Calculated properties

At the r2SCAN meta-GGA level, SrMgSn [#186] shows a bulk modulus B of 36 GPa.
According to r2SCAN meta-GGA, Ba2PdAu3Al4 [#115] has a bulk modulus B of 70 GPa.
At the r2SCAN meta-GGA level, Ti3Cu2Zn [#123] shows a bulk modulus B of 130 GPa.
At the r2SCAN meta-GGA level, Sc3Ni4P4 [#71] shows a bulk modulus B of 162 GPa.
At the r2SCAN meta-GGA level, ZrIrSi [Pnma] shows a bulk modulus B of 216 GPa.
According to r2SCAN meta-GGA, YTi6Sn4 [R-3m] has a bulk modulus B of 101 GPa.
At the r2SCAN meta-GGA level, SrTm2S4 [#62] shows a bulk modulus B of 69 GPa.
At the r2SCAN meta-GGA level, Mg6Pd5Cu [#71] shows a bulk modulus B of 98 GPa.
At the r2SCAN meta-GGA level, NdHO [#129] shows a bulk modulus B of 113 GPa.
At the r2SCAN meta-GGA level, TiMo2B2 [#127] shows a bulk modulus B of 280 GPa.
At the r2SCAN meta-GGA level, LuPdIn [P-62m] shows a bulk modulus B of 102 GPa.
According to r2SCAN meta-GGA, La2ZnIn8 [P4/mmm] has a bulk modulus B of 54 GPa.